{"compound": "cobalt aluminide (CoAl)", "space_group": "No. 221", "system": "[100] tensile deformation with full transverse and shear relaxation", "method": "r2SCAN", "remark": "run without spin, though a magnetic state lies lower at the highest stress; past the first instability in r2SCAN", "interatomic distance for the most elongated Co–Co neighbor pair under 57.5% tensile strain [Å]": 4.441, "interatomic distance for the most elongated Co–Co neighbor pair under 60% tensile strain [Å]": 4.512, "interatomic distance for the most elongated Co–Co neighbor pair under 62.5% tensile strain [Å]": 4.582, "interatomic distance for the most elongated Co–Co neighbor pair under 65% tensile strain [Å]": 4.653, "interatomic distance for the most elongated Co–Co neighbor pair under 67.5% tensile strain [Å]": 4.723, "interatomic distance for the most elongated Co–Co neighbor pair under 70% tensile strain [Å]": 4.794}